At the rSCAN level, Ag2Ga2Se3S [C2] (remark: doubtful: it includes the strain energy of another functional's geometry) shows a formation enthalpy of -0.56 eV per atom.
According to DFT (LDA), a Br_Se center (6-fold site) in ScSbSe2Te [R3m, rhombohedral] (substituted fraction x = 1/14) (remark: doubtful: it includes the strain energy of another functional's geometry) has a substitution energy E_sub of 0.02 eV.
According to DFT-PBEsol, the pyrite-type ZnSe2 (110) surface (slab thickness = 8.8 Å) has a specific surface energy of 0.42 J m-2.
At the DFT-PBE level, the InBi (100) surface [P4/nmm, tetragonal] (slab thickness = 9.8 Å) (remark: doubtful) shows an average DOS within approximately ±0.2 eV of the Fermi level of 0.405 states/eV per atom.
At the DFT (LDA) level, the LiMg2Ga (110) surface [Fm-3m, cubic] (slab thickness = 4.6 Å) shows a specific surface energy of 0.71 J m-2.
At the DFT-PBE level, the AlGa5As6 (010) surface [Cm, monoclinic] (slab thickness = 18.3 Å) shows a VBM depth below vacuum of 4.98 eV.
At the DFT-PBE level, SnSiO4 [Cmmm] shows a theoretical minimum direct band gap of 2.133 eV.
According to PET-OMAD-S (machine-learned potential), the (110) surface of AuIn [P4/mmm] (15.6 Å film) has a specific surface energy of 0.46 J m-2.
According to DFT-PBEsol, the SnSiGe2 (11-20) surface [P3m1, trigonal] (6.2-Å-thick slab passivated with hydrogen) has an electron affinity χ of 3.22 eV.
According to DFT-PBEsol, WTi3C4 [R-3m, rhombohedral] has a formation enthalpy of -0.72 eV per atom.
At the PBE+D3(BJ) level, LiGaS2 [R3m, rhombohedral] shows a formation enthalpy of -1.02 eV per atom.
According to DFT (LDA), MgY2C2 [P-6m2] (remark: doubtful: it includes the strain energy of another functional's geometry) has a formation enthalpy of 0.28 eV per atom.